Q: What does r2SCAN+rVV10 give for Cs2PtAs [Amm2]?
A: The plasma frequency is 1.58 eV, the Fermi velocity v_F (rms) is 3.45 ×10⁵ m/s, the figure of merit ρ_0λ is 75.6 ×10⁻¹⁶ Ω m², the plasma frequency along the direction where it is lowest is 0.17 eV, the maximum Drude plasma frequency is 2.59 eV and the resistivity × MFP along the best axis is 32.4 ×10⁻¹⁶ Ω m².

Q: What does HSE06 give for Cl2OS [P21/c, monoclinic]?
A: The computed lowest direct bandgap is 4.85 eV and the computed band gap with SOC is 4.84 eV.

Task: estimate the r2SCAN+rVV10 result for CsGeRbSSe2 [C2/m, monoclinic].
Answer: ⟨q_Bader⟩(Cs) 0.81 e, ⟨q_Bader⟩(Rb) 0.82 e, ⟨q_Bader⟩(Ge) 1.19 e, ⟨q_Bader⟩(Se) -0.94 e and ⟨q_Bader⟩(S) -0.94 e

Task: estimate the r²SCAN result for Mg8RhAu2 [C2/m].
Answer: bulk modulus 64 GPa